Within rev-vdW-DF2, CH3 adsorbed on Co/Si-terminated CoSi(100) precovered with 7.7 O per nm² (1.17 nm² cell) (remark: the surface itself rearranges; the layer rearranges into a lower form than its reference; the layer has a lower arrangement that the search missed) is found to have a q_ads (Bader) of -0.58 e, a change in work function due to adsorption of -0.27 eV and a highest harmonic wavenumber of the adsorbate of 3053 cm^-1.
H* on Mo(110) with 4.5 pre-adsorbed N(CH₃)₂* per nm² (1.12 nm² cell) was studied in rev-vdW-DF2, where its q_ads (Bader) equals -0.44 e, its change in work function due to adsorption equals -0.01 eV and its highest harmonic wavenumber of the adsorbate equals 1279 cm^-1.
Within rev-vdW-DF2, Ir(CH3C(O)CC(CH3)O)(acac)2 adsorbed on Ir(111) precovered with 15.5 Si per nm² (1.61 nm² cell, acac: acetylacetonate) (remark: an adsorbed state may be short-lived) is found to have a q_ads (Bader) of -6.51 e, a change in work function due to adsorption of -1.58 eV and a highest harmonic wavenumber of the adsorbate of 3085 cm^-1.
Sc(CH3)I2 adsorbed on Al/Sc-terminated Al3Sc(111) was studied in rev-vdW-DF2, where its q_ads (Bader) equals -0.44 e, its adsorption-induced work function shift Δφ for a surface area of 1.16 nm² per adsorbate equals 0.09 eV and its highest harmonic wavenumber of the adsorbate equals 2896 cm^-1.
Ni(PF₃)₂(ads) on NiAl(110) with Al/Ni termination was studied in rev-vdW-DF2, where its q_ads (Bader) equals -0.48 e, its adsorption-induced work function shift Δφ for a surface area of 0.94 nm² per adsorbate equals 0.37 eV and its highest harmonic wavenumber of the adsorbate equals 847 cm^-1.
cyclo[CCH2CH2CHCHCHCH2CH] adsorbed on Rh(211) was studied in rev-vdW-DF2, where its q_ads (Bader) equals -0.25 e, its adsorption-induced work function shift Δφ for a surface area of 1.07 nm² per adsorbate equals -0.87 eV and its highest harmonic wavenumber of the adsorbate equals 3013 cm^-1.
Within r2SCAN+rVV10, ZnEt2 adsorbed on GaN(0001), with NH2 on three in four of the top Ga atoms and NH3 on the rest (coverage 0.95 per nm², intact) (remark: the slab has an unscreened polarization field) is found to have an adsorbate net charge from Bader analysis of -0.03 e and a change in vacuum level on adsorption of 0.23 eV.
Within rev-vdW-DF2, Ru(CF3C(O)CC(CF3)O)(hfac)(CO)2 adsorbed on Ru(0001) (hfac: hexafluoroacetylacetonate) is found to have a q_ads (Bader) of -2.53 e, an adsorption-induced work function shift Δφ for a surface area of 1.59 nm² per adsorbate of 0.60 eV and a highest harmonic wavenumber of the adsorbate of 3075 cm^-1.